Q: What does rev-vdW-DF2 on r2SCAN+rVV10 geometries give for one Br atom on freestanding h-BN monolayer with a V_B defect having its 3 rim sites occupied by substitutional O (remark: r2SCAN+rVV10 missed the one such barrier measured; bonds of the sheet break open; the atom probably desorbs more easily than it passes; partly strain, at r2SCAN+rVV10's lattice constant)?
A: The barrier to pass through the sheet from where it lands is 4.75 eV.

Q: What does HSE06 hybrid DFT give for one water molecule incorporated either molecularly or dissociatively (two OH) in amorphous InGaO of composition In:Ga = 3:1 (remark: a learned potential made the glass; not checked against measurements, and a related check on crystals missed)?
A: The standard deviation over sites beside voids of the energy as two hydroxyls less that as the whole molecule is 0.40 eV.

Task: estimate the r2SCAN meta-GGA result for an O atom (bonded to 1 In and 3 Ga; 3.62 Å from the defect) at an O vacancy holding one H (charge -1; as H on metal; the missing O was bonded to 2 Ga; nearest metals Ga at 1.4 Å, Ga at 1.7 Å, Ga at 2.6 Å, In at 2.9 Å and In at 3.5 Å) in amorphous indium gallium oxide with an atomic In:Ga ratio of 1:2 (remark: such values missed their lab check; a learned potential made the glass; metals trap two of the electrons, and in HSE06 such forms are almost never as stable as charge +1).
Answer: quadrupole coupling C_Q of ¹⁷O 2.30 MHz and field-gradient asymmetry η 0.44

Task: estimate the rev-vdW-DF2 result for Pt-substitutional Hf in freestanding ML 1T-PtSe2 (remark: a lower bound, as the guest's own compounds aren't counted; not checked against measurements).
Answer: formation energy when neutral (Pt-rich, with Hf from hcp Hf) -2.45 eV and formation energy when neutral (Se-rich, with Hf from hcp Hf) -3.33 eV

Q: What does rev-vdW-DF2 give for the reaction Zr(CH3)2(Cp)* → Zr(CH3)(Cp)* + CH3* on Al-terminated D023-ZrAl3(110) (remark: this method missed its lab check)?
A: The activation barrier from the adsorbed reactant is 0.28 eV.

Q: What does r2SCAN meta-GGA give for an O atom (bonded to 1 In, 2 Ga and 1 Zn; 2.90 Å from the defect) at two interstitial H from a split H2 (charge 0; as one H on metal and a hydroxyl; the metals nearest to either H are Zn at 1.6 Å, Ga at 2.4 Å, Zn at 2.5 Å, Ga at 2.6 Å and Zn at 2.7 Å) in amorphous InGaZnO4 of low density (5.53 g/cm³) (remark: such values missed their lab check; a learned potential made the glass)?
A: The quadrupole coupling C_Q of ¹⁷O is -2.54 MHz and the field-gradient asymmetry η is 0.61.

Task: estimate the rev-vdW-DF2 result for the reaction Hf(NH3)Cp2Cl2* → Hf(NH2)Cp2Cl2* + H* on Hf/N-terminated HfN(100) (remark: this method puts whole depositions too far uphill; an adsorbate's ring lies on the surface, and has nearly left its metal).
Answer: reaction energy (each species adsorbed separately) -2.16 eV

Q: What does r2SCAN on HSE06 geometries give for Hf-site Rh in monoclinic HfO2 (#14) (charge -2, spin 1/2, about C1 symmetry, nucleus: Hf with 7 O at 1.98 to 2.25 Å, 3.25 Å from the atom with the most spin)?
A: The net spin on the atom (in its Voronoi cell) is 0.001 electrons.

Task: estimate the transition-state theory on RPBE//r2SCAN+rVV10 result for the etch step (*Si)2(*SiF)SiF + NF3(g) → (*Si)(*SiF)SiF2 + *Si(NF2) (NF3 breaking the Si-Si back bond) on F-terminated Si(100)-(2×1) (one F per dimer atom) (1.18 nm² surface cell) (remark: r2SCAN+rVV10 missed its lab check on barriers; a lower path may exist; other bonds change too).
Answer: log10 of the rate of crossing the barrier in s⁻¹ (from the gas at 1 Torr, per free site, 25 °C) -11.2, log10 of the rate of crossing the barrier in s⁻¹ (from the gas at 1 Torr, per free site, 250 °C) -5.3 and log10 of the rate of crossing the barrier in s⁻¹ (from the gas at 1 Torr, per free site, 600 °C) -2.0

Task: estimate the PBEsol ΔSCF on r2SCAN+rVV10 geometries result for a surface Mo atom (bonded to H and 10 Mo, and to C of the adsorbate; level with the adsorbate-free surface's top heavy atom; one of 2 alike) beside intact adsorbed (2,4-dimethylpentadienyl)(ethylcyclopentadienyl)ruthenium on clean Mo(110) (θ = 0.89 nm⁻²) (remark: its lab check passed, but had no case like this; partly dissociated, with a bond stretched by over 18%).
Answer: core-level Mo 3d5/2 binding energy (from the Fermi level, calibrated to one measured line) 227.77 eV and core-level Mo 3d5/2 binding-energy shift (relative to the substrate's own line) -0.13 eV

Q: What does LAK on r2SCAN geometries give for an O atom (bonded to 3 In; 2.80 Å from the defect) at an O vacancy (charge +2; the missing O was bonded to 1 In and 2 Ga; nearest metals In at 2.4 Å, Ga at 2.9 Å, In at 3.3 Å, Ga at 3.4 Å and Ga at 3.5 Å) in amorphous indium gallium oxide with an atomic In:Ga ratio of 1:1 (remark: such values missed their lab check; a learned potential made the glass; includes a lasting rearrangement of the glass)?
A: The quadrupole coupling C_Q of ¹⁷O is 5.62 MHz.

Q: What does HISS give for an interstitial H atom close to the interface of amorphous HfO2 with single-layer WS2 (0.4 Å into monolayer WS2 from interface 2, bonded to 1 O in charge state +1 and to 1 Hf in charge state -1) (remark: one site in one model; the same calculation in HSE06 missed its lab check)?
A: The effective correlation energy U (charge 0) is -3.04 eV.

Q: What does PBEsol on HSE06 geometries give for interstitial H neighboring O-site F in alpha-quartz GeO2 (#152) (charge +1, spin 1/2, about C1 symmetry, nucleus: O with 2 Ge at 1.74 to 1.76 Å, 3.24 Å from the atom with the most spin) (remark: this charge is never the stable one)?
A: The isotropic ¹⁷O hyperfine coupling a is -12.4 MHz, the axial ¹⁷O hyperfine coupling b (A∥ = a + 2b) is -2.22 MHz, the quadrupole coupling eQVzz/h of ¹⁷O is -7.24 MHz and the net spin on the atom (in its Voronoi cell) is 0.021 electrons.

Q: What does r2SCAN meta-GGA give for the Al-Ti pair (Al on Ru's site and Ti on Ru's site) in Ru (P63/mmc) (96-site supercell, 4.23 Å apart, on lattice sites 4.27 Å apart, sharing 3 host neighbours) (remark: this method missed its lab check on indium's pairs in Cu and Ag)?
A: The binding energy (positive if they attract) is -0.336 eV.

Task: estimate the transition-state theory with Eckart tunneling on ωB97M-V//ωB97X-D3(BJ) result for the gas-phase reaction Hf(CH3O)(MeCp)2(CH3) + cyclo[OSiH2OSiH2OSiH2] → Hf(OSiH2OSiH2OSiH2CH3)(CH3O)(MeCp)2 (second reactant: a molecular model of a siloxane ring of three Si; surface modeled: silica) (remark: not checked against measurements; part of the path wasn't followed, so the barrier may be higher).
Answer: log10 of the reaction probability per collision (100 °C, high-pressure limit) -19.4, log10 of the reaction probability per collision (200 °C, high-pressure limit) -16.9, log10 of the reaction probability per collision (300 °C, high-pressure limit) -15.2 and log10 of the reaction probability per collision (400 °C, high-pressure limit) -14.0

Task: estimate the rev-vdW-DF2 with spin-orbit coupling result for a bilayer of GaSe-type In2SeTe (Se-In-In-Te from the bottom) in AbbA BaaB stacking (sites labeled bottom to top, uppercase for anions and lowercase for cations) (remark: not checked against measurements).
Answer: valence band maximum relative to the vacuum above (at Γ) -4.993 eV, share of the valence band maximum on layer 1 from the bottom 99 %, share of the valence band maximum on layer 2 from the bottom 1 %, conduction band minimum relative to the vacuum above (at Γ) -4.515 eV, share of the conduction band minimum on layer 1 from the bottom 38 % and share of the conduction band minimum on layer 2 from the bottom 62 %